- ordered Hg0.5Zn0.5S0.5Te0.5 in P3m1, biaxially strained by -0.75% in the (0001) plane: revPBE E(ε) − E(0) 0.571 meV/atom, average in-plane stress (tensile positive) -0.586 GPa
- Cd2MgSTe2 in Imm2, biaxially strained by +1% in the (100) plane: GGA-PBE E(ε) − E(0) 1.050 meV/atom, average in-plane stress (tensile positive) 0.627 GPa
- SiO2 in P6222, +1.5% uniaxial strain along [1-100], other dimensions held: GGA-PBEsol E(ε) − E(0) 1.695 meV/atom, uniaxial normal stress (compression negative) 2.961 GPa
- SnWO5 in Pmn21, -3.6% uniaxial strain along [001]: PET-OMat-S (machine-learned potential) (remark: doubtful) E(ε) − E(0) 9.604 meV/atom, uniaxial normal stress (compression negative) -5.982 GPa
- FeCo7 intermetallic in Fmmm, biaxially strained by -1% in the (010) plane: EAM (force field) E(ε) − E(0) 0.678 meV/atom, average in-plane stress (tensile positive) -1.364 GPa
- FeCoPdNi intermetallic in Pmmm, biaxially strained by +1.5% in the (100) plane: EAM (force field) E(ε) − E(0) 1.982 meV/atom, average in-plane stress (tensile positive) 1.609 GPa
- TiOCl in Pmmn, biaxially strained by -1.5% in the (001) plane: r²SCAN+D3(BJ) (remark: doubtful) E(ε) − E(0) 4.173 meV/atom
- H2MnO2, nanosheet, both in-plane lattice constants changed by +2%: MACE-MPA-0 (machine-learned potential) E(ε) − E(0) 4.247 meV/atom, mean in-plane stress (σ_xx + σ_yy)/2 (negative in compression) 1.622 N/m
- WSiGe in P3212, -0.75% uniaxial strain along [0001]: r²SCAN E(ε) − E(0) 0.783 meV/atom, uniaxial normal stress (compression negative) -2.402 GPa
- Ga5AlN6 in P3m1, +1.2% biaxial strain in the (0001) plane: GGA-PBEsol E(ε) − E(0) 4.152 meV/atom, average in-plane stress (tensile positive) 4.988 GPa
- WMoTe4, sheet, +6% uniaxial strain along a shortest lattice vector, other dimensions held: GGA-PBE (remark: doubtful) E(ε) − E(0) 28.97 meV/atom
- ilmenite-type NiMnO3, biaxially strained by -2.4% in the (11-20) plane: MACE-MPA-0+D3(BJ) (machine-learned potential) E(ε) − E(0) 12.49 meV/atom, average in-plane stress (tensile positive) -8.667 GPa
- TiSi2-type TiGe2, +4.5% [001]/[010] shear strain: PET-OMAD-S (machine-learned potential) E(ε) − E(0) 6.364 meV/atom, shear stress component 2.966 GPa
- ordered Mg0.5Zn0.5S0.5Se0.5 in P3m1, -0.8% strain applied along the [0001] axis: vdW-DF-C09 E(ε) − E(0) 0.350 meV/atom, uniaxial normal stress (compression negative) -0.598 GPa
- MnZnO2 (manganese zinc oxide) in Pmc21, biaxially strained by -2% in the (001) plane: PET-OMat-S (machine-learned potential) E(ε) − E(0) 5.333 meV/atom, average in-plane stress (tensile positive) -3.293 GPa
- FeCoPdAu intermetallic in Pmmm, +1.5% [001]/[100] shear strain: EAM (force field) E(ε) − E(0) 0.716 meV/atom, shear stress component 1.120 GPa
- Sn2S3Se in P3m1, -2% biaxial strain in the (0001) plane: PBE+D3(BJ) E(ε) − E(0) 8.775 meV/atom, average in-plane stress (tensile positive) -3.068 GPa
- BiInO3 in R32, +0.75% shear strain between [1-100] and [11-20]: GGA-PBEsol E(ε) − E(0) 0.121 meV/atom, shear stress component 0.366 GPa
- clinopyroxene FeCaSi2O6, (100)-plane biaxial strain: +2%, cell clamped out of plane: PET-OMat-S (machine-learned potential) E(ε) − E(0) 6.273 meV/atom, average in-plane stress (tensile positive) 4.081 GPa
- ZrO2 in Pca21, -2.4% biaxial strain in the (100) plane: rigid-ion Morse (force field) E(ε) − E(0) 21.95 meV/atom, average in-plane stress (tensile positive) -12.84 GPa
- Co3Ti3Ge2Si in P-6, biaxially strained by +1% in the (0001) plane: PET-MAD-S 1.6 (machine-learned potential) E(ε) − E(0) 1.831 meV/atom, average in-plane stress (tensile positive) 2.232 GPa
- ordered PbHf0.8Zr0.2O3 in Cmm2, biaxially strained by -1% in the (001) plane: MACE-MPA-0 (machine-learned potential) E(ε) − E(0) 2.148 meV/atom, average in-plane stress (tensile positive) -2.310 GPa
- ordered CuIn0.5Al0.5O2 in C2/m, -0.8% strain applied along the [010] axis: LDA E(ε) − E(0) 0.490 meV/atom, uniaxial normal stress (compression negative) -1.495 GPa
- ordered Sn0.125Si0.875C in P3m1, -1% strain applied along the [0001] axis: GGA-PBEsol E(ε) − E(0) 1.743 meV/atom, uniaxial normal stress (compression negative) -5.084 GPa